DFT results

Compound; Space group; Case; Method; Average volume per atom [Å³/atom]
WMoSb3; #8; P = 4 GPa; DFT (r2SCAN); 20.6